Simulation summary

compound  space group  system  functional  remark  result  experiment
Mn1 Ni1 P1  P-62m, no. 189  biaxial ε_∥ = +0.8%, (10-10) plane  DFT-LDA  -  electronic DOS in a window of about ±0.2 eV centered on the Fermi energy 0.623 states/eV per atom; spin polarization P close to the Fermi level -55.11 %; highest spin moment of any atom 2.551 μB  -
K2 Nb1 S6 Ta1  P4/m, no. 83  pressurized to 6 GPa  RPBE+SOC  -  electronic DOS in a window of about ±0.2 eV centered on the Fermi energy 0.246 states/eV per atom  -
NiAl (nickel monoaluminide)  P-3m1, no. 164  at the lattice parameters of TiAl  rev-vdW-DF2  -  electronic DOS in a window of about ±0.2 eV centered on the Fermi energy 0.770 states/eV per atom; mean carrier speed at the Fermi energy 3.774 10⁵ m/s  -
Mn4N (tetramanganese nitride)  Pm-3m, no. 221  -  GGA-PBE  doubtful  electronic DOS in a window of about ±0.2 eV centered on the Fermi energy 0.939 states/eV per atom; spin polarization P close to the Fermi level 56.00 %; highest spin moment of any atom 3.697 μB  ordered moment = 0.9 μB (for Mn, face-centre site)
TaP (tantalum phosphide)  P-6m2, no. 187  -  DFT-LDA  -  electronic DOS in a window of about ±0.2 eV centered on the Fermi energy 0.155 states/eV per atom; mean carrier speed at the Fermi energy 4.170 10⁵ m/s  -
Nb2 S2 Se1 Te1  P3m1, no. 156  -  rev-vdW-DF2  -  electronic DOS in a window of about ±0.2 eV centered on the Fermi energy 1.022 states/eV per atom  -
Lu1 Ni5  P6/mmm, no. 191  biaxial ε_∥ = +1.2%, (11-20) plane  revPBE  -  electronic DOS in a window of about ±0.2 eV centered on the Fermi energy 1.011 states/eV per atom; spin polarization P close to the Fermi level -23.78 %; highest spin moment of any atom 0.354 μB  -
Re1 S1 Se1  R3m, no. 160  -  LAK  -  electronic DOS in a window of about ±0.2 eV centered on the Fermi energy 0.662 states/eV per atom; mean carrier speed at the Fermi energy 3.663 10⁵ m/s  -